DFT results

delafossite LaCuO2, Ge substituting for Cu (GeCu), 1 in 8 by r²SCAN+D3(BJ)-ATM => total spin magnetic moment of the cell 1 Bohr magnetons, maximum atom-resolved spin moment 0.108 Bohr magnetons